Calculated properties

| crystal | symmetry | system | method | result |
|---|---|---|---|---|
| Fe2GeO5 | Pnma, #62 | - | a learned potential, on slabs that it relaxed and DFT didn't | mean surface energy of the equilibrium shape, from slabs that a learned potential relaxed and DFT didn't 1.01 J/m²; share of the equilibrium shape on its main form of face, from slabs that a learned potential relaxed and DFT didn't 33 %; flatness of the equilibrium shape, from slabs that a learned potential relaxed and DFT didn't 1.31; elongation of the equilibrium shape, from slabs that a learned potential relaxed and DFT didn't 1.31; sphericity of the equilibrium shape, from slabs that a learned potential relaxed and DFT didn't 0.85 |
| NaCa3MgRu2Si2 | P4/nmm | - | a learned potential, on slabs that it relaxed and DFT didn't | mean surface energy of the equilibrium shape, from slabs that a learned potential relaxed and DFT didn't 0.52 J/m²; share of the equilibrium shape on its main form of face, from slabs that a learned potential relaxed and DFT didn't 69 %; flatness of the equilibrium shape, from slabs that a learned potential relaxed and DFT didn't 4.25; elongation of the equilibrium shape, from slabs that a learned potential relaxed and DFT didn't 1; sphericity of the equilibrium shape, from slabs that a learned potential relaxed and DFT didn't 0.66 |
| AsO7RbSi2 | P42/m, #84 | - | a learned potential, on slabs that it relaxed and DFT didn't | mean surface energy of the equilibrium shape, from slabs that a learned potential relaxed and DFT didn't 0.34 J/m²; share of the equilibrium shape on its main form of face, from slabs that a learned potential relaxed and DFT didn't 90 %; flatness of the equilibrium shape, from slabs that a learned potential relaxed and DFT didn't 1; elongation of the equilibrium shape, from slabs that a learned potential relaxed and DFT didn't 4.97; sphericity of the equilibrium shape, from slabs that a learned potential relaxed and DFT didn't 0.66 |
| CsIn2Te4 | C2/m, #12 | - | a learned potential, on slabs that it relaxed and DFT didn't | mean surface energy of the equilibrium shape, from slabs that a learned potential relaxed and DFT didn't 0.22 J/m²; share of the equilibrium shape on its main form of face, from slabs that a learned potential relaxed and DFT didn't 36 %; flatness of the equilibrium shape, from slabs that a learned potential relaxed and DFT didn't 1.85; elongation of the equilibrium shape, from slabs that a learned potential relaxed and DFT didn't 1.07; sphericity of the equilibrium shape, from slabs that a learned potential relaxed and DFT didn't 0.86 |
| Sc2Fe2I | P63/mmc | face: (0 0 1) | a learned potential, on slabs that it relaxed and DFT didn't | mean surface energy of the equilibrium shape, from slabs that a learned potential relaxed and DFT didn't 0.81 J/m²; share of the equilibrium shape on its main form of face, from slabs that a learned potential relaxed and DFT didn't 58 %; flatness of the equilibrium shape, from slabs that a learned potential relaxed and DFT didn't 2.92; elongation of the equilibrium shape, from slabs that a learned potential relaxed and DFT didn't 1; sphericity of the equilibrium shape, from slabs that a learned potential relaxed and DFT didn't 0.77; share of the equilibrium shape on {001}, from slabs that a learned potential relaxed and DFT didn't 58 % |
| Ca3CsNb4O13 | Pmc21, #26 | - | a learned potential, on slabs that it relaxed and DFT didn't | mean surface energy of the equilibrium shape, from slabs that a learned potential relaxed and DFT didn't 0.71 J/m²; share of the equilibrium shape on its main form of face, from slabs that a learned potential relaxed and DFT didn't 61 %; flatness of the equilibrium shape, from slabs that a learned potential relaxed and DFT didn't 2.92; elongation of the equilibrium shape, from slabs that a learned potential relaxed and DFT didn't 1.03; sphericity of the equilibrium shape, from slabs that a learned potential relaxed and DFT didn't 0.74 |
| YBe2 | P6/mmm | face: (0 0 1) | a learned potential, on slabs that it relaxed and DFT didn't | mean surface energy of the equilibrium shape, from slabs that a learned potential relaxed and DFT didn't 1.30 J/m²; share of the equilibrium shape on its main form of face, from slabs that a learned potential relaxed and DFT didn't 96 %; flatness of the equilibrium shape, from slabs that a learned potential relaxed and DFT didn't 1.26; elongation of the equilibrium shape, from slabs that a learned potential relaxed and DFT didn't 1; sphericity of the equilibrium shape, from slabs that a learned potential relaxed and DFT didn't 0.88; share of the equilibrium shape on {001}, from slabs that a learned potential relaxed and DFT didn't 1 % |
| BaBiO3 | Pnma, #62 | - | a learned potential, on slabs that it relaxed and DFT didn't | mean surface energy of the equilibrium shape, from slabs that a learned potential relaxed and DFT didn't 0.61 J/m²; share of the equilibrium shape on its main form of face, from slabs that a learned potential relaxed and DFT didn't 39 %; flatness of the equilibrium shape, from slabs that a learned potential relaxed and DFT didn't 1.09; elongation of the equilibrium shape, from slabs that a learned potential relaxed and DFT didn't 1.1; sphericity of the equilibrium shape, from slabs that a learned potential relaxed and DFT didn't 0.90 |
| Ga2GeO5 | P2/m, #10 | - | a learned potential, on slabs that it relaxed and DFT didn't | mean surface energy of the equilibrium shape, from slabs that a learned potential relaxed and DFT didn't 0.86 J/m²; share of the equilibrium shape on its main form of face, from slabs that a learned potential relaxed and DFT didn't 43 %; flatness of the equilibrium shape, from slabs that a learned potential relaxed and DFT didn't 1.26; elongation of the equilibrium shape, from slabs that a learned potential relaxed and DFT didn't 1.71; sphericity of the equilibrium shape, from slabs that a learned potential relaxed and DFT didn't 0.82 |
| InO4Ta | P4/m, #83 | - | a learned potential, on slabs that it relaxed and DFT didn't | mean surface energy of the equilibrium shape, from slabs that a learned potential relaxed and DFT didn't 0.70 J/m²; share of the equilibrium shape on its main form of face, from slabs that a learned potential relaxed and DFT didn't 59 %; flatness of the equilibrium shape, from slabs that a learned potential relaxed and DFT didn't 1; elongation of the equilibrium shape, from slabs that a learned potential relaxed and DFT didn't 1.77; sphericity of the equilibrium shape, from slabs that a learned potential relaxed and DFT didn't 0.86 |
| Sr6Zn3Ga2Sn2Se16 | I213 | - | a learned potential, on slabs that it relaxed and DFT didn't | mean surface energy of the equilibrium shape, from slabs that a learned potential relaxed and DFT didn't 0.60 J/m²; share of the equilibrium shape on its main form of face, from slabs that a learned potential relaxed and DFT didn't 46 %; flatness of the equilibrium shape, from slabs that a learned potential relaxed and DFT didn't 1; elongation of the equilibrium shape, from slabs that a learned potential relaxed and DFT didn't 1; sphericity of the equilibrium shape, from slabs that a learned potential relaxed and DFT didn't 0.95 |
| B8Hg9Pr4Rh12Ru3 | P-62m, #189 | - | a learned potential, on slabs that it relaxed and DFT didn't | mean surface energy of the equilibrium shape, from slabs that a learned potential relaxed and DFT didn't 1.25 J/m²; share of the equilibrium shape on its main form of face, from slabs that a learned potential relaxed and DFT didn't 49 %; flatness of the equilibrium shape, from slabs that a learned potential relaxed and DFT didn't 2.02; elongation of the equilibrium shape, from slabs that a learned potential relaxed and DFT didn't 1; sphericity of the equilibrium shape, from slabs that a learned potential relaxed and DFT didn't 0.83 |